Computed values

Q: What does r2SCAN+rVV10 give for CoMoBr3Cl2 [P-1]?
A: The average volume per atom is 25.4 Å3/atom.

Q: What does PBEsol give for NiV5Se8 [P21/m]?
A: The crystal density is 6.11 g cm⁻³ and the density of states at the Fermi level is 0.61 per eV per atom.